With DFT-PBEsol, we obtain for a (11$\bar{2}$0) slab of CoPtNi$_{2}$Si$_{5}$ in P3m1, #156 (7.5 Å thin film) a surface energy per unit area of 1.67 J m-2.

Calculations on a neutral Rh-on-Zn antisite (next to 4 Rh and 4 Zn) in Sr2Rh5Zn5 in Pmmm (24-atom cell, from the pure elements) with DFT (r2SCAN) yield an E$_{form}$ of 0.53 eV.